Relaxed structures from a DFT study of the P vacancy at the In core of the Lomer edge dislocation in InP (F-43m)

They can include metastable forms and reference structures, such as a clean host or a free molecule. Learned potentials proposed many of the starting structures, and made any amorphous part.

The defect in the dipole's cell (In280P279, charge +1), relaxed in r2SCAN:
559
Lattice="20.6708 -20.9767 -2.0937 20.6722 20.9767 2.0832 0 0 16.707" pbc="T T T"
In 20.714 -18.76 0
P 22.895 -17.283 -0.017
P 18.739 -17.206 -0.005
In 21.263 -12.775 -0.007
In 25.407 -12.818 -0.007
In 17.201 -12.632 -0.005
In 13.133 -12.443 -0.004
P 27.562 -11.361 -0.009
P 23.356 -11.277 -0.007
P 19.284 -11.199 -0.005
P 11.023 -11.09 -0.003
P 15.225 -11.079 -0.004
In 8.941 -6.923 -0.002
In 13.063 -6.878 -0.003
In 17.173 -6.816 -0.004
In 21.197 -6.744 -0.005
In 25.355 -6.743 -0.006
In 29.578 -6.659 -0.007
In 33.793 -6.66 -0.008
P 10.98 -5.495 -0.003
P 6.925 -5.43 -0.002
P 15.091 -5.412 -0.004
P 19.12 -5.226 -0.005
P 23.235 -5.23 -0.006
P 27.413 -5.181 -0.007
P 35.959 -5.182 -0.009
P 31.687 -5.066 -0.008
In 5.109 -1.318 -0.002
In 12.385 -1.143 -0.003
In 1.479 -0.798 -0.001
In 9.587 -0.814 -0.004
In 16.343 -0.838 -0.004
In 20.49 -0.77 -0.005
In 24.694 -0.739 -0.006
In 38.673 -0.743 -0.01
In 28.972 -0.648 -0.007
In 34.411 -0.648 -0.009
In 8.692 1.927 1.845
In 10.929 -4.012 2.027
P 8.989 -2.389 1.997
P 6.555 3.498 2.019
P 20.229 -20.209 2.082
In 23.137 -15.797 2.072
In 19.004 -15.736 2.083
P 25.321 -14.366 2.057
P 21.124 -14.259 2.078
P 17.12 -14.07 2.084
In 23.365 -9.771 2.082
In 27.549 -9.809 2.08
In 11.021 -9.686 2.084
In 15.201 -9.67 2.083
In 19.289 -9.749 2.082
P 8.92 -8.318 2.089
P 13.103 -8.292 2.081
P 25.453 -8.266 2.081
P 17.263 -8.243 2.082
P 21.315 -8.226 2.082
P 29.62 -8.215 2.081
In 7.09 -4.003 2.068
In 14.942 -3.979 2.071
In 18.89 -3.765 2.085
In 23.015 -3.745 2.083
In 27.261 -3.668 2.082
In 36.105 -3.67 2.081
In 31.685 -3.515 2.081
P 12.924 -2.526 2.069
P 16.779 -2.274 2.085
P 20.879 -2.226 2.084
P 25.047 -2.212 2.083
P 38.318 -2.21 2.081
P 29.362 -2.119 2.081
P 34.013 -2.116 2.08
In 13.595 2.029 2.087
In 4.257 2.161 2.102
In 17.862 2.183 2.085
In 22.029 2.211 2.083
In 26.114 2.249 2.082
In 37.289 2.255 2.079
In 29.926 2.76 2.08
In 33.478 2.763 2.081
P 11.116 3.228 2.072
P 15.628 3.625 2.087
P 19.878 3.721 2.084
P 24 3.767 2.083
P 27.819 4.073 2.081
P 35.585 4.078 2.08
P 31.701 4.475 2.08
In 8.955 8 2.08
In 13.114 8.017 2.09
In 17.327 8.17 2.086
In 21.463 8.202 2.083
In 25.514 8.329 2.082
In 29.589 8.53 2.081
P 11.027 9.6 2.086
P 15.171 9.63 2.087
P 19.374 9.709 2.084
P 23.44 9.777 2.082
P 27.489 9.881 2.081
In 25.52 14.137 2.081
In 17.339 14.228 2.085
In 21.478 14.2 2.083
P 19.459 15.737 2.084
P 23.554 15.708 2.082
P 5.153 -2.411 2.219
In 13.052 -6.854 4.148
P 10.98 -5.448 4.122
P 7.951 0.665 4.056
In 6.702 5.032 4.132
In 20.698 -18.76 4.172
P 22.859 -17.263 4.168
P 18.727 -17.203 4.172
In 21.264 -12.779 4.167
In 25.413 -12.841 4.154
In 17.201 -12.632 4.172
In 13.133 -12.44 4.173
P 27.558 -11.367 4.165
P 23.363 -11.289 4.162
P 19.285 -11.201 4.169
P 11.024 -11.086 4.174
P 15.225 -11.078 4.171
In 8.96 -6.904 4.172
In 17.17 -6.814 4.165
In 21.201 -6.749 4.173
In 25.357 -6.746 4.171
In 29.578 -6.661 4.17
In 33.795 -6.66 4.17
P 6.947 -5.412 4.164
P 15.093 -5.403 4.158
P 19.124 -5.23 4.172
P 23.237 -5.233 4.171
P 27.414 -5.183 4.17
P 35.961 -5.181 4.17
P 31.688 -5.067 4.169
In 9.636 -1.2 4.181
In 12.378 -1.194 4.181
In 1.556 -0.776 4.179
In 5.746 -0.805 4.187
In 16.33 -0.841 4.176
In 20.487 -0.77 4.173
In 24.693 -0.739 4.171
In 38.693 -0.736 4.167
In 28.972 -0.648 4.17
In 34.416 -0.647 4.168
P 14.119 0.621 4.172
P 3.748 0.731 4.178
P 18.303 0.736 4.173
P 22.494 0.765 4.171
P 26.706 0.827 4.171
P 36.687 0.833 4.167
P 30.582 1.377 4.169
P 32.816 1.381 4.169
In 11.047 4.806 4.178
In 15.41 5.108 4.178
In 19.606 5.193 4.173
In 23.723 5.232 4.171
In 27.704 5.507 4.17
In 35.695 5.513 4.169
In 31.7 5.829 4.169
P 8.936 6.421 4.163
P 13.143 6.444 4.174
P 17.45 6.667 4.175
P 21.617 6.729 4.172
P 25.606 6.898 4.17
P 29.595 7.139 4.17
P 33.803 7.142 4.169
In 11.02 11.161 4.176
In 15.164 11.174 4.177
In 19.343 11.203 4.175
In 23.421 11.219 4.173
In 27.501 11.28 4.171
P 17.259 12.713 4.176
P 21.392 12.74 4.178
P 25.447 12.724 4.171
P 13.09 12.763 4.175
In 23.703 17.102 4.216
In 19.659 17.218 4.175
P 21.798 18.735 4.181
P 13.104 -8.273 6.24
In 8.52 2.012 6.223
P 20.226 -20.207 6.26
In 23.12 -15.788 6.259
In 18.996 -15.733 6.261
P 21.11 -14.25 6.26
P 25.287 -14.333 6.258
P 17.114 -14.065 6.264
In 23.374 -9.787 6.258
In 27.548 -9.817 6.258
In 11.029 -9.677 6.26
In 15.198 -9.66 6.252
In 19.29 -9.75 6.257
P 8.928 -8.307 6.26
P 25.454 -8.271 6.258
P 17.266 -8.24 6.254
P 21.324 -8.235 6.258
P 29.619 -8.22 6.258
In 11.012 -4.102 6.256
In 7.066 -4.01 6.265
In 14.98 -4.003 6.26
In 18.904 -3.767 6.26
In 23.021 -3.745 6.259
In 27.264 -3.668 6.258
In 36.118 -3.666 6.256
In 31.69 -3.514 6.257
P 9.06 -2.551 6.264
P 12.969 -2.562 6.256
P 5.263 -2.268 6.256
P 16.796 -2.277 6.261
P 20.888 -2.225 6.26
P 25.051 -2.212 6.259
P 38.336 -2.209 6.255
P 29.365 -2.119 6.258
P 34.02 -2.117 6.256
In 13.558 2.009 6.261
In 4.209 2.18 6.269
In 17.847 2.182 6.261
In 22.022 2.211 6.26
In 26.111 2.25 6.259
In 37.283 2.256 6.256
In 29.923 2.76 6.257
In 33.474 2.764 6.258
P 11.034 3.201 6.256
P 6.463 3.593 6.254
P 15.598 3.611 6.261
P 19.867 3.718 6.26
P 23.995 3.767 6.26
P 27.816 4.073 6.258
P 35.58 4.079 6.257
P 31.697 4.476 6.258
In 8.947 7.992 6.258
In 13.105 8.005 6.265
In 17.324 8.17 6.264
In 21.461 8.202 6.261
In 25.516 8.329 6.26
In 29.591 8.532 6.258
P 11.022 9.593 6.261
P 15.164 9.623 6.264
P 19.372 9.708 6.265
P 23.44 9.775 6.26
P 27.489 9.881 6.26
In 17.344 14.231 6.264
In 21.48 14.198 6.278
In 25.543 14.15 6.252
P 19.465 15.739 6.266
P 23.559 15.695 6.31
In 20.698 -18.76 8.348
P 18.727 -17.204 8.349
In 17.193 -12.62 8.35
P 15.219 -11.06 8.35
In 13.085 -6.894 8.35
In 17.186 -6.824 8.349
In 21.207 -6.751 8.345
In 25.36 -6.747 8.346
In 29.582 -6.661 8.345
In 33.8 -6.658 8.344
P 15.109 -5.42 8.35
P 19.133 -5.232 8.347
P 23.242 -5.234 8.347
P 27.417 -5.183 8.345
P 35.969 -5.18 8.344
P 31.692 -5.067 8.345
In 16.333 -0.844 8.349
In 20.487 -0.77 8.348
In 24.693 -0.739 8.347
In 38.696 -0.736 8.344
In 28.972 -0.649 8.346
In 34.418 -0.647 8.345
P 14.12 0.62 8.35
P 18.303 0.737 8.348
P 22.493 0.765 8.348
P 26.706 0.826 8.347
P 36.687 0.831 8.344
P 30.581 1.377 8.345
P 32.815 1.38 8.345
In 15.399 5.1 8.349
In 19.602 5.192 8.349
In 23.723 5.232 8.348
In 27.705 5.508 8.347
In 35.692 5.515 8.345
In 31.699 5.831 8.346
P 17.441 6.659 8.349
P 21.615 6.727 8.349
P 25.606 6.897 8.348
P 29.595 7.142 8.348
P 33.801 7.146 8.346
In 23.432 11.224 8.346
In 27.509 11.289 8.346
P 25.456 12.731 8.343
In 19.692 17.233 8.349
P 22.859 -17.263 8.35
In 21.26 -12.775 8.352
In 25.412 -12.841 8.363
In 13.135 -12.435 8.35
P 27.557 -11.368 8.351
P 23.362 -11.289 8.355
P 19.282 -11.195 8.35
P 11.028 -11.078 8.351
In 8.956 -6.906 8.351
P 11.014 -5.506 8.351
P 6.933 -5.427 8.351
In 9.663 -1.199 8.35
In 12.401 -1.216 8.351
In 1.563 -0.762 8.353
In 5.739 -0.841 8.352
P 7.942 0.636 8.351
P 3.756 0.729 8.353
In 11.027 4.794 8.351
In 6.663 5.088 8.352
P 8.924 6.428 8.351
P 13.127 6.433 8.351
In 11.018 11.156 8.351
In 15.164 11.173 8.351
In 19.346 11.204 8.356
P 17.261 12.713 8.352
P 21.397 12.738 8.365
P 13.089 12.761 8.351
In 23.818 17.221 8.352
P 21.829 18.754 8.351
P 20.229 -20.209 10.438
In 23.136 -15.796 10.445
In 19.002 -15.732 10.436
P 21.123 -14.257 10.441
P 17.118 -14.065 10.435
In 23.366 -9.771 10.435
In 27.55 -9.809 10.435
In 11.028 -9.677 10.442
In 15.196 -9.66 10.447
In 19.287 -9.746 10.44
P 8.928 -8.307 10.443
P 25.454 -8.267 10.435
P 17.263 -8.238 10.444
P 21.317 -8.226 10.437
P 29.621 -8.215 10.434
In 11.013 -4.102 10.446
In 7.067 -4.01 10.437
In 14.98 -4.003 10.44
In 18.904 -3.768 10.435
In 23.021 -3.746 10.435
In 27.264 -3.668 10.434
In 36.118 -3.666 10.432
In 31.69 -3.515 10.433
P 9.06 -2.55 10.437
P 12.97 -2.562 10.445
P 5.263 -2.269 10.448
P 16.797 -2.277 10.437
P 20.888 -2.225 10.436
P 25.051 -2.212 10.435
P 38.336 -2.209 10.432
P 29.366 -2.119 10.434
P 34.021 -2.117 10.432
In 13.557 2.009 10.439
In 4.209 2.18 10.437
In 17.847 2.181 10.436
In 22.023 2.211 10.436
In 26.111 2.249 10.435
In 37.283 2.255 10.431
In 29.923 2.759 10.434
In 33.474 2.763 10.433
P 11.034 3.201 10.446
P 6.463 3.593 10.449
P 15.598 3.611 10.438
P 19.867 3.717 10.437
P 23.995 3.765 10.436
P 27.816 4.072 10.434
P 35.58 4.079 10.433
P 31.697 4.476 10.434
In 8.946 7.992 10.445
In 13.105 8.004 10.436
In 17.322 8.165 10.435
In 21.467 8.204 10.436
In 25.521 8.333 10.435
In 29.596 8.537 10.434
P 11.022 9.592 10.441
P 15.164 9.622 10.437
P 19.371 9.7 10.436
P 23.447 9.779 10.435
P 27.495 9.887 10.435
In 25.531 14.146 10.435
In 17.355 14.236 10.437
In 21.515 14.238 10.436
P 19.476 15.748 10.437
P 23.596 15.753 10.436
P 25.321 -14.366 10.459
P 13.103 -8.272 10.46
In 8.519 2.011 10.481
In 20.713 -18.759 12.519
P 22.895 -17.283 12.534
P 18.738 -17.205 12.524
In 21.263 -12.774 12.526
In 25.408 -12.818 12.523
In 17.201 -12.632 12.527
In 13.133 -12.441 12.527
P 27.562 -11.361 12.524
P 23.357 -11.276 12.524
P 19.284 -11.198 12.527
P 11.025 -11.086 12.527
P 15.225 -11.078 12.528
In 8.96 -6.904 12.531
In 17.17 -6.813 12.534
In 21.199 -6.745 12.525
In 25.357 -6.743 12.523
In 29.58 -6.659 12.522
In 33.796 -6.659 12.52
P 6.947 -5.412 12.538
P 15.092 -5.402 12.542
P 19.122 -5.228 12.526
P 23.237 -5.231 12.524
P 27.414 -5.182 12.523
P 35.962 -5.181 12.519
P 31.689 -5.066 12.521
In 9.636 -1.199 12.519
In 12.378 -1.194 12.52
In 1.556 -0.776 12.527
In 5.747 -0.804 12.517
In 16.33 -0.841 12.522
In 20.486 -0.77 12.524
In 24.693 -0.739 12.523
In 38.693 -0.736 12.52
In 28.972 -0.649 12.522
In 34.417 -0.648 12.521
P 14.119 0.621 12.528
P 3.748 0.73 12.527
P 18.303 0.736 12.524
P 22.494 0.764 12.524
P 26.706 0.826 12.523
P 36.687 0.832 12.52
P 30.583 1.376 12.522
P 32.816 1.38 12.521
In 11.047 4.804 12.525
In 15.41 5.106 12.522
In 19.607 5.193 12.523
In 23.726 5.232 12.524
In 27.707 5.508 12.522
In 35.695 5.515 12.52
In 31.702 5.831 12.521
P 8.936 6.421 12.539
P 13.142 6.443 12.527
P 17.45 6.664 12.524
P 21.619 6.728 12.523
P 25.609 6.898 12.522
P 29.597 7.141 12.521
P 33.804 7.146 12.52
In 11.022 11.161 12.526
In 15.167 11.175 12.522
In 19.347 11.203 12.518
In 23.432 11.224 12.524
In 27.509 11.289 12.524
P 17.263 12.714 12.522
P 21.397 12.738 12.507
P 25.456 12.731 12.526
P 13.092 12.763 12.525
In 19.692 17.232 12.525
In 23.818 17.221 12.519
P 21.829 18.753 12.522
In 13.052 -6.854 12.552
P 10.98 -5.448 12.579
P 7.951 0.665 12.647
In 6.701 5.031 12.572
P 5.153 -2.411 14.485
P 20.2 -20.195 14.613
In 23.136 -15.789 14.612
In 19.004 -15.736 14.613
P 21.121 -14.256 14.613
P 25.298 -14.33 14.612
P 17.12 -14.071 14.614
In 23.366 -9.769 14.613
In 27.55 -9.806 14.611
In 11.022 -9.686 14.617
In 15.201 -9.67 14.616
In 19.289 -9.748 14.615
P 8.92 -8.318 14.613
P 13.103 -8.292 14.62
P 25.453 -8.264 14.612
P 17.263 -8.242 14.617
P 21.316 -8.225 14.614
P 29.621 -8.214 14.611
In 7.09 -4.003 14.634
In 14.942 -3.979 14.629
In 18.889 -3.764 14.613
In 23.015 -3.744 14.612
In 27.261 -3.668 14.611
In 36.105 -3.67 14.609
In 31.685 -3.515 14.61
P 12.925 -2.525 14.633
P 16.778 -2.273 14.614
P 20.879 -2.225 14.613
P 25.047 -2.212 14.612
P 38.318 -2.21 14.606
P 29.362 -2.119 14.611
P 34.013 -2.116 14.609
In 13.594 2.029 14.613
In 4.257 2.162 14.603
In 17.862 2.183 14.612
In 22.029 2.211 14.612
In 26.115 2.249 14.612
In 37.289 2.256 14.607
In 29.926 2.761 14.61
In 33.478 2.763 14.609
P 11.116 3.226 14.631
P 15.627 3.624 14.612
P 19.879 3.721 14.613
P 24 3.767 14.612
P 27.819 4.073 14.61
P 35.585 4.078 14.609
P 31.702 4.476 14.609
In 8.955 8 14.622
In 13.114 8.017 14.61
In 17.328 8.171 14.611
In 21.463 8.202 14.611
In 25.517 8.33 14.61
In 29.592 8.532 14.61
P 11.028 9.6 14.615
P 15.172 9.63 14.612
P 19.375 9.709 14.61
P 23.442 9.776 14.61
P 27.49 9.882 14.609
In 17.344 14.231 14.612
In 21.48 14.197 14.594
In 25.544 14.15 14.617
P 19.465 15.739 14.608
P 23.559 15.695 14.561
In 10.93 -4.013 14.675
P 8.99 -2.39 14.703
P 6.556 3.497 14.683
In 8.69 1.919 14.866
P 14.146 0.645 16.704
P 3.726 0.732 16.706
P 18.313 0.741 16.702
P 22.497 0.765 16.701
P 26.707 0.826 16.701
P 36.679 0.837 16.697
P 30.582 1.377 16.699
P 32.815 1.382 16.699
In 11.084 4.833 16.703
In 6.667 5.086 16.704
In 15.42 5.109 16.703
In 19.611 5.193 16.702
In 23.726 5.232 16.701
In 27.706 5.507 16.699
In 35.696 5.513 16.698
In 31.701 5.829 16.699
P 8.94 6.426 16.705
P 13.162 6.464 16.704
P 17.457 6.67 16.702
P 21.62 6.73 16.701
P 25.608 6.898 16.699
P 29.596 7.139 16.699
P 33.804 7.142 16.698
In 11.022 11.164 16.704
In 15.165 11.175 16.703
In 19.344 11.203 16.7
In 23.422 11.219 16.699
In 27.501 11.28 16.699
P 17.26 12.714 16.701
P 21.392 12.74 16.695
P 25.447 12.724 16.699
P 13.091 12.765 16.703
In 23.704 17.102 16.656
In 19.659 17.218 16.7
P 21.798 18.735 16.692
